Within HSE06-D3(BJ)//r²SCAN+rVV10 with a ωB97M-V cluster correction, the etch step (*O)3SiF + Cl(g) → (*O)2SiClF + *O• (Cl• breaking the Si-O back bond, from the Si side) on amorphous SiO2 with 4.1×10¹⁴ F atoms/cm² (at a site where one Si atom starts bonded to F at 1.56, O at 1.61, O at 1.62, O at 1.63 Å, 1.45 nm² cell) (remark: not checked against measurements; one patch of a glass that a learned potential made; one site of one small amorphous model; the surface is metastable, as it has a lower form; without the halogen atom's spin-orbit coupling) is found to have an energy of adsorption before the reaction step (negative if bound) of -0.24 eV and a reaction energy ΔEr from the isolated reactants to the product of 1.63 eV.
Within rev-vdW-DF2//r²SCAN+rVV10, the etch step F2(g) → F (on a further Si and its neighbour Si) + F (on the site's own Si), with the surface's Si-Si parted (the first reaction of F2 near the Si-Si chain bond of (*Si)(*SiH)SiF2; once the site has reacted with 1 HF) on Si(110), with one H on each top Si atom (1.25 nm² cell) (remark: not checked against measurements) is found to have an energy change on adsorption of the intact reactant (negative if bound) of -0.10 eV and an energy of the product state with respect to the non-interacting reactants of -5.96 eV.
The reaction (O)2Ti(NMe2)2* + H2O → (O)2Ti(NMe2)(OH)* + HNMe2 (co-reactant's ligand exchange; following O-H* + Ti(NMe2)4 → O-Ti(NMe2)3* + HNMe2 and then O-H* + O-Ti(NMe2)3* → (O)2Ti(NMe2)2* + HNMe2; the grafted Ti is bonded to two O of the surface) on anatase TiO2(001) ALD starting surface with 4.7 terminal hydroxyls (OH) per nm² (1.28 nm² cell) was studied in r²SCAN+rVV10 (remark: not checked against measurements; other bonds change too; the starting fragment isn't quite the equation's), where its energy of adsorption before reaction, with negative values for bound states equals -1.03 eV.
The etch step (*N)SiF3 + HF(g) → *NH + SiF4(g) (HF breaking the last Si-N back bond; once the site has reacted with 2 HF; the site also has a dative bond) on beta-Si3N4 (0001) surface bearing 6.0 NH2 and 6.0 NH per nm² (1.50 nm² cell) was studied in RPBE//r²SCAN+rVV10 (remark: not checked against measurements; other bonds change too; the reference surface relaxed to a lower form), where its energy of adsorption before the reaction step (negative if bound) equals -0.57 eV and its reaction energy ΔE = E(separated products) − E(separated reactants) equals -1.25 eV.
Within r²SCAN+rVV10, the etch step (*Ge)2GeF2 + HCl(g) → (*Ge)GeClF2 + *GeH (HCl breaking the Ge-Ge back bond; once the site has reacted with 1 F2) on Ge(111):F with one F per top Ge (1.25 nm² cell) (remark: not checked against measurements; an adsorbed atom starts beneath the surface) is found to have an energy of adsorption before the reaction step (negative if bound) of -0.26 eV and a lowest reaction energy found among the sites, separated reactants to product of -0.14 eV.
Within r²SCAN+rVV10, the ligand transfer F* + GaCl3 → Cl* + GaFCl2, which hands Cl to a top Sc atom (originally bonded to 5 F) on (100) ScF3 at the fivefold site (1.62 nm² cell) (remark: not checked against measurements) is found to have an energy of adsorption before the reaction step (negative if bound) of -2.21 eV and a reaction energy ΔE = E(separated products) − E(separated reactants) of 0.39 eV.
Within rev-vdW-DF2//r²SCAN+rVV10, the etch step *AlF + HF(g) → *AlF-F + H (on 1 O) (HF splitting its H-F bond; once the site has reacted with 1 HF) on clean a-Al2O3 surface (at a site with one Al that starts bonded to F at 1.66, O at 1.71, O at 1.79 and O at 1.83 Å, 1.11 nm² cell) (remark: not checked against measurements; one patch of a glass that a learned potential made) is found to have an energy change on adsorption of the intact reactant (negative if bound) of -0.93 eV and an energy of the product state with respect to the non-interacting reactants of -1.06 eV.
The etch step *HfF + HF(g) → *HfF-F + H (on 1 O), where F is shared with Hf (HF splitting its H-F bond; once the site has reacted with 1 HF) on clean a-HfO2 (1.19 nm² cell) was studied in r²SCAN+rVV10 (remark: not checked against measurements; one patch of a glass that a learned potential made), where its energy of adsorption before the reaction step (negative if bound) equals -0.61 eV and its reaction energy ΔEr from the isolated reactants to the product equals -0.55 eV.